First-principles data

optB88-vdW//r²SCAN+rVV10 gives the reaction Ru(tmm)(CO)3 → C7H5O3Ru* + H* (by C-H scission; Ru(tmm)(CO)3 = tricarbonyl(trimethylenemethane)ruthenium) at a full inhibitor layer of acetic acid (bound by AcOH → C2H3O2* + ½ H2; 7.4 per nm²), less one molecule per cell, on clean W(110) surface (1.48 nm² surface unit cell) (remark: not checked against measurements) a final-state energy with products adsorbed, relative to reactants at infinite separation of 2.69 eV. r²SCAN+rVV10//rev-vdW-DF2 predicts that the surface reaction CH₃C(N)N_ads → CH₃CN_ads + N_ads on CoAl(110), Al/Co termination (remark: not checked against measurements; the slab's lower magnetic state isn't used) has an energy of reaction with all species adsorbed separately of -0.68 eV. optB88-vdW//rev-vdW-DF2 gives RhCl(CO)₂* + SiH₃* → Rh(CO)₂* + SiH₃Cl* on Si-terminated RhSi(011) (MnP-type, b < a < c) (remark: this method puts whole depositions too far uphill) an energy of reaction with all species adsorbed separately of 0.42 eV. r²SCAN+rVV10 predicts that the reaction Cl* + H2 → H* + HCl on Cu(100), with half a layer of Cl in fourfold hollows (c(2×2)) (1.01 nm² surface unit cell) (remark: not checked against measurements) has a final-state energy with products adsorbed, relative to reactants at infinite separation of 0.90 eV, an overall energy change of reaction from isolated reactants to isolated products of 1.08 eV and an E_des of the gaseous product of 0.18 eV. RPBE//rev-vdW-DF2 predicts that the reaction CH₃NC(CH₃)O* + O* → CH₃C(O)NCH₂* + OH* on the Ru(101̄5) surface (remark: not checked against measurements) has an energy of reaction with all species adsorbed separately of 0.43 eV. RPBE//rev-vdW-DF2 predicts that the surface reaction CH₃N_ads → CH₂N_ads + H_ads on Al₃Sc(111), Al/Sc termination (remark: not checked against measurements) has an energy of reaction with all species adsorbed separately of 0.72 eV. r²SCAN+rVV10//rev-vdW-DF2 gives I atom transfer from adsorbed SiI₂CH₂CHCH₂ to the Si-terminated NiSi₂(111) surface, leaving SiICH₂CHCH₂* (remark: not checked against measurements) an energy of reaction with all species adsorbed separately of -0.38 eV. RPBE//rev-vdW-DF2 predicts that TiCpCl3 dechlorination (TiCpCl3* + Al(CH₃)₂Cl* → TiCpCl2* + Al(CH₃)₂Cl₂*) on the Al termination of γ-TiAl(110) (remark: this method puts whole depositions too far uphill; may include the slab's own magnetism) has an energy of reaction with all species adsorbed separately of -0.57 eV. ωB97M-V//r²SCAN+rVV10 predicts that the reaction O-H* + SiMe2(NMe2)2 → O-SiMe2(NMe2)* + HNMe2 (first ligand exchange) on amorphous SiO₂ surface with an OH density of 4.1 nm⁻² (surface cell area 1.45 nm²) (remark: not checked against measurements; one patch of a glass that a learned potential made; other bonds change too) has a reaction energy after desorption of the gaseous product, relative to the separated reactants of -0.88 eV, an energy of the adsorbed products relative to the separated reactants, before desorption of -1.85 eV and a desorption energy of the gas-phase product of 0.97 eV. RPBE//rev-vdW-DF2 predicts that the surface reaction CCHCHCC_ads → CHCHC_ads + C2_ads over Mo(321) (remark: not checked against measurements) has an energy of reaction with all species adsorbed separately of -0.39 eV. rev-vdW-DF2 gives the reaction CH3CHC* → CH2CHC* + H* on Si-terminated C54-TiSi2(111) (remark: not checked against measurements) an energy of reaction with all species adsorbed separately of 0.29 eV. rev-vdW-DF2//r²SCAN+rVV10 gives the reaction O-[C2H5]* + MoO2Cl2 → O-MoO2Cl* + [C2H5]Cl at a full inhibitor layer of iodoethane (bound by EtI + H* → C2H5* + HI; 4.5 per nm²) on amorphous Al2O3 with 7.2 OH per nm² (1.11 nm² cell) (remark: not checked against measurements; one patch of a glass that a learned potential made; the slab has a lower form) a final-state energy with products adsorbed, relative to reactants at infinite separation of -0.85 eV and an overall energy change of reaction from isolated reactants to isolated products of -0.96 eV. optB88-vdW//rev-vdW-DF2 predicts that the reaction MoF* → Mo* + F* on Si-terminated Mo3Si(110) (remark: this method puts whole depositions too far uphill) has an energy of reaction with all species adsorbed separately of 0.44 eV. RPBE//rev-vdW-DF2 gives the surface reaction Al(CH₃)₂F_ads → Al(CH₃)F_ads + CH₃_ads over Rh(111) (remark: this method puts whole depositions too far uphill) an energy of reaction with all species adsorbed separately of -0.10 eV. optB88-vdW//rev-vdW-DF2 predicts that the reaction SiHCH3* → SiCH3* + H* on Si-terminated NbSi2(10-12) (remark: not checked against measurements) has an energy of reaction with all species adsorbed separately of -0.35 eV. RPBE//rev-vdW-DF2 predicts that the reaction Al(CH3CH(CH2)CH3)* → Al* + CH3CH(CH2)CH3* on Al-terminated θ-CuAl2(001) (remark: this method puts whole depositions too far uphill) has an energy of reaction with all species adsorbed separately of -0.14 eV.